Computed values

At the DFT (PBEsol) level, LiFeSn2O6 (R3) (remark: not the ground state) shows a calculated band gap of 0.76 eV.

At the rev-vdW-DF2 level, TaIr (Pnma) shows a calculated band gap of 0.00 eV.

According to RS-DDH, Na2YScSe2S2 (P2/m) has a calculated band gap of 2.97 eV.

According to HSE06 hybrid DFT, L12 ZrPt3 (Pm-3m) (-1.5% biaxial strain in the (001) plane) has a calculated band gap of 0.00 eV.

According to HSE06 hybrid DFT, Sr2RuH6 (Fm-3m) has a calculated band gap of 3.67 eV.

At the HSE06 hybrid DFT level, In2Ga2Al3As7 (R3m) shows a calculated band gap of 1.10 eV.

At the HSE06 hybrid DFT level, Sc4Au3In (R-3m) (+2% biaxial strain in the (10-10) plane, other dimensions held) shows a calculated band gap of 0.00 eV.

According to BEEF-vdW, La3PSe2 (C2/m) has a calculated band gap of 0.00 eV.

At the HSE06 hybrid DFT level, Sr2GeO4 (Ama2) shows a calculated band gap of 4.97 eV.

According to r2SCAN meta-GGA, Mo2W5 (R-3m) (on the lattice of Ti2W5) has a calculated band gap of 0.00 eV.

At the r2SCAN meta-GGA level, delta′-Ti2N (I41/amd) (+2% biaxial strain in the (001) plane, other dimensions held) shows a calculated band gap of 0.00 eV.

At the M08-HX level, NaMgAsO4 (I-4) (at 20 GPa) shows a calculated band gap of 9.26 eV.

According to r2SCAN meta-GGA, Pb3SiO6 (R-3) has a calculated band gap of 0.71 eV.

According to HSE12s, Cd2Pb2SSe2Te (Amm2) has a calculated band gap of 1.23 eV.

According to r2SCAN+D3(BJ), rock-salt NaF (Fm-3m) (-3% biaxial strain in the (111) plane) has a calculated band gap of 7.49 eV. Experiment gives unstrained NaF (Fm-3m) a band gap of 11.5 eV (approximate value).

At the HSE06 hybrid DFT level, Ba2LuPO6 (Fm-3m) shows a calculated band gap of 6.35 eV.